CdHg3ZnSe5 (Imm2) was studied in PET-MAD-S 1.6 (machine-learned potential), where its formation energy equals -0.47 eV/atom.
Within DFT-r2SCAN, tellurium disulfide (P-3m1) (remark: doubtful: it includes the strain energy of another functional's geometry) is found to have a formation energy of 0.07 eV/atom.